Formula & Space group & Case & Method & Result \\
\hline
Mg2Sc3Pd3 & P6_3/mcm & point defect Zr_Sc, 1 in 12 & PBEsol & substitutional energy 0.31 eV \\
HgZn3Te4 & Cm & (010) surface, 4.4 Å film & HSE06 & mean nearest-neighbour distance 2.605 Å; film thickness (nucleus to nucleus) 2.768 Å; closest atom–atom distance 2.578 Å \\